Computed values

When dissociative ionization of gaseous HfClBr3 into HfBr3 + Cl⁺ + 2 e⁻ by electron impact is calculated with ωB97M-V//ωB97X-D3(BJ) (remark: not checked against measurements), the 0 K thermochemical threshold energy is 18.19 eV.
We ran ωB97M-V//ωB97X-D3(BJ) on dissociative ionization of gaseous HC3N into NCCC + H⁺ + 2 e⁻ by electron impact (parent molecule: cyanoacetylene) and found that its 0 K thermochemical threshold energy is 19.37 eV.
We ran PBE0-D3(BJ)//ωB97X-D3(BJ) on the gas-phase ion-pair formation e⁻ + BCl3(PMe3) → BCl2(PMe3)⁺ + Cl⁻ + e⁻ (remark: not checked against measurements) and found that its 0 K thermochemical threshold energy is 6.48 eV.
When the gas-phase dissociative electron attachment e⁻ + EtCOMe → CH3CO + C2H5⁻ (parent molecule: 2-butanone) is calculated with PBE0-D3(BJ)//ωB97X-D3(BJ) (remark: not checked against measurements), the 0 K thermochemical threshold energy is 3.82 eV.
We ran ωB97M-V//ωB97X-D3(BJ) on the gas-phase ion-pair formation e⁻ + SnCl4(OH2) → SnCl3(OH2)⁺ + Cl⁻ + e⁻ (remark: not checked against measurements) and found that its 0 K thermochemical threshold energy is 7.24 eV.
We ran PBE0-D3(BJ)//ωB97X-D3(BJ) on dissociative ionization of gaseous CHBr2 into CBr2 + H⁺ + 2 e⁻ by electron impact (remark: not checked against measurements) and found that its 0 K thermochemical threshold energy is 17.46 eV.
We ran CCSD(T)//ωB97X-D3(BJ) on the gas-phase ion-pair formation e⁻ + Zn(NHMe)2 → Zn(NHMe)⁻ + NHMe⁺ (rearranged) + e⁻ (remark: not checked against measurements) and found that its 0 K thermochemical threshold energy is 8.12 eV.
We ran r2SCAN-D4//ωB97X-D3(BJ) on the gas-phase dissociative electron attachment e⁻ + Ga(Me-amd) → Ga⁻ + Me-amd (Me-amd: N,N'-dimethylacetamidinato) (remark: not checked against measurements; an atom's spin-orbit lowering may be too small) and found that its 0 K thermochemical threshold energy is 3.11 eV.
We ran B2GP-PLYP-D3(BJ)//ωB97X-D3(BJ) on the gas-phase dissociative electron attachment e⁻ + SiMe3(NHtBu) → SiMe2(NHtBu) + CH3⁻ (remark: not checked against measurements) and found that its 0 K thermochemical threshold energy is 3.84 eV.
We ran CCSD(T)//ωB97X-D3(BJ) on the gas-phase dissociative ionization e⁻ + iPrNH2 → CH3CH(CH2)NH2 + H⁺ + 2 e⁻ (parent molecule: isopropylamine) and found that its 0 K thermochemical threshold energy is 17.94 eV.
We ran ωB97M-V//ωB97X-D3(BJ) on the gas-phase dissociative ionization e⁻ + HfF4(PMe3) → HfF4⁺ + PMe3 + 2 e⁻ (remark: not checked against measurements) and found that its 0 K thermochemical threshold energy is 14.93 eV.
We ran B2GP-PLYP-D3(BJ)//ωB97X-D3(BJ) on the gas-phase dissociative electron attachment e⁻ + CF2=CFCH=CH2 → C2F3 + C2H3⁻ (parent molecule: 1,1,2-trifluoro-1,3-butadiene) (remark: not checked against measurements) and found that its 0 K thermochemical threshold energy is 4.75 eV.
We ran r2SCAN-D4//ωB97X-D3(BJ) on electron-impact ion-pair formation from gas-phase GeHI giving GeI⁺ and H⁻ (remark: not checked against measurements) and found that its 0 K thermochemical threshold energy is 9.28 eV.
We ran PBE0-D3(BJ)//ωB97X-D3(BJ) on the gas-phase dissociative ionization e⁻ + IrCp(CO)(OH2) → IrCp(CO) + H2O⁺ + 2 e⁻ (remark: not checked against measurements; a ground state's spin is unsure) and found that its 0 K thermochemical threshold energy is 13.21 eV.
We ran r2SCAN-D4//ωB97X-D3(BJ) on the gas-phase dissociative ionization e⁻ + RuCpH → RuCp⁺ + H + 2 e⁻ (remark: not checked against measurements) and found that its 0 K thermochemical threshold energy is 8.98 eV.
We ran PBE0-D3(BJ)//ωB97X-D3(BJ) on gas-phase dissociative attachment (e + As(OH) → OH + As⁻) (remark: not checked against measurements) and found that its 0 K thermochemical threshold energy is 2.41 eV.
When the gas-phase dissociative ionization e⁻ + Zr(CH2Ph)Cl3 → Zr(CH2Ph)Cl2⁺ (rearranged) + Cl + 2 e⁻ is calculated with B2GP-PLYP-D3(BJ)//ωB97X-D3(BJ) (remark: not checked against measurements), the 0 K thermochemical threshold energy is 10.61 eV.
We ran PBE0-D3(BJ)//ωB97X-D3(BJ) on the gas-phase dissociative ionization e⁻ + 1-C6H12 → CH3CH2CHCH2CHCH2 + H⁺ + 2 e⁻ (parent molecule: 1-hexene) and found that its 0 K thermochemical threshold energy is 17.67 eV.
When the gas-phase dissociative electron attachment e⁻ + SiF3(NEt2) → SiF3 + NEt2⁻ is calculated with r2SCAN-D4//ωB97X-D3(BJ) (remark: not checked against measurements), the 0 K thermochemical threshold energy is 3.55 eV.
When the gas-phase dissociative electron attachment e⁻ + IrMeCl3 → IrMeCl2⁻ + Cl is calculated with CCSD(T)//ωB97X-D3(BJ) (remark: not checked against measurements), the 0 K thermochemical threshold energy is -0.50 eV.
We ran PBE0-D3(BJ)//ωB97X-D3(BJ) on the S-loss channel forming CH2⁻ in DEA to gaseous H2CS (remark: not checked against measurements) and found that its 0 K thermochemical threshold energy is 4.92 eV.
We ran CCSD(T)//ωB97X-D3(BJ) on dissociative ionization of gaseous CuCl(NH2) into Cu(NH2) + Cl⁺ + 2 e⁻ by electron impact (remark: not checked against measurements) and found that its 0 K thermochemical threshold energy is 16.30 eV.
When the gas-phase dissociative electron attachment e⁻ + AlMe2(nBu) → AlMe(nBu)⁻ + CH3 is calculated with CCSD(T)//ωB97X-D3(BJ) (remark: not checked against measurements), the 0 K thermochemical threshold energy is 2.49 eV.
We ran PBE0-D3(BJ)//ωB97X-D3(BJ) on the H-loss channel forming CBr⁻ in DEA to gaseous CHBr (remark: not checked against measurements; a ground state's spin is unsure) and found that its 0 K thermochemical threshold energy is 1.74 eV.
We ran r2SCAN-D4//ωB97X-D3(BJ) on the MoClBr2⁺ + Cl + 2e⁻ channel in electron ionization of gaseous MoCl2Br2 (remark: not checked against measurements) and found that its 0 K thermochemical threshold energy is 12.23 eV.
We ran r2SCAN-D4//ωB97X-D3(BJ) on the gas-phase electron-impact dissociative ionization TiCl3(NH2) + e⁻ → NH2⁺ + TiCl3 + 2e⁻ (remark: not checked against measurements) and found that its 0 K thermochemical threshold energy is 14.58 eV.
When the gas-phase dissociative electron attachment e⁻ + C5Me5H → C5Me5⁻ + H (parent molecule: pentamethylcyclopentadiene) is calculated with B2GP-PLYP-D3(BJ)//ωB97X-D3(BJ) (remark: not checked against measurements), the 0 K thermochemical threshold energy is 1.96 eV.
We ran B2GP-PLYP-D3(BJ)//ωB97X-D3(BJ) on the gas-phase dissociative ionization e⁻ + GeMeBr → GeBr⁺ + CH3 + 2 e⁻ (remark: not checked against measurements) and found that its 0 K thermochemical threshold energy is 9.89 eV.
We ran r2SCAN-D4//ωB97X-D3(BJ) on the gas-phase ion-pair formation e⁻ + Ru(CO)3(py) → Ru(CO)2(py)⁻ + CO⁺ + e⁻ (py: pyridine) (remark: not checked against measurements) and found that its 0 K thermochemical threshold energy is 14.43 eV.
When the gas-phase dissociative ionization e⁻ + FeCpCl(CO) → FeCp(CO)⁺ + Cl + 2 e⁻ is calculated with ωB97M-V//ωB97X-D3(BJ) (remark: not checked against measurements; a ground state's spin is unsure), the 0 K thermochemical threshold energy is 10.39 eV.
When the Cl-loss channel forming MoClBr⁻ in DEA to gaseous MoCl2Br is calculated with CCSD(T)//ωB97X-D3(BJ) (remark: not checked against measurements), the 0 K thermochemical threshold energy is 1.34 eV.
We ran PBE0-D3(BJ)//ωB97X-D3(BJ) on the gas-phase ion-pair formation e⁻ + GaCl(AsH3) → Ga(AsH3)⁺ + Cl⁻ + e⁻ (remark: not checked against measurements) and found that its 0 K thermochemical threshold energy is 6.56 eV.